First-principles data

DD-RSH-CAM gives interstitial N in GaAl3P4 [P-43m] (an ordered alloy) (remark: a lower state may be missing; a charge may not be stable; this method missed its lab check) a double donor level (+1/+2) above E$_{v}$ of 0.22 eV and a double donor level (+1/+2) below E$_{c}$ of 2.24 eV.
r²SCAN+rVV10 predicts that a shorted capacitor of wurtzite Zn0.67Mg0.33O (0001) between N-ended HfN(111) electrodes (8 cation planes thick, ordered alloy with zigzag chains of the rarer cation, rock-salt HfN strained to fit the film, abrupt single-domain model) (remark: not checked against measurements) has a lower principal epitaxial strain of the electrode on the film (tensile positive) of 1.4 % and a higher principal misfit strain in the electrode fitted to the film (+ tensile, − compressive) of 1.5 %.